Simulation summary

We ran r2SCAN-D4/SMD//B3LYP-D4 on the wet-etch step in which liquid water breaks the Si-H bond of the silicon model cluster Si(SiH3)2(OH)-H (3 additional explicit water molecules, pure water, associative mechanism) (remark: this method missed its lab check) and found that its Gibbs free energy of the reactant complex relative to the separated reactants at 25 °C is 8.0 kJ mol⁻¹, its ΔG(separated reactants → intermediate adduct) at 25 °C is 80.8 kJ mol⁻¹, its Gibbs energy change from the separated reactants to transition state 2 (Si–H bond scission accompanied by hydrogen transfer) at 25 °C is 81.5 kJ mol⁻¹ and its G_rel of the product complex (25 °C, reference: infinitely separated reactants) is -62.6 kJ mol⁻¹.